Simulation summary

* tetragonal BaHf2S6W2 in P4/mmm, no. 123: GGA-PBEsol formation enthalpy -1.10 eV per atom